Simulation summary

* C (carbon) in No. 227, uniaxial strain ⊥ (111), zero transverse strain: r2SCAN σ_true (tension, ε = 1.2%) 14.2 GPa, σ_true (tension, ε = 3%) 33.4 GPa, σ_true (tension, ε = 6%) 59.2 GPa, σ_true (tension, ε = 9%) 77.2 GPa, σ_true (tension, ε = 12%) 86.4 GPa, σ_true (tension, ε = 12.8%) 86.5 GPa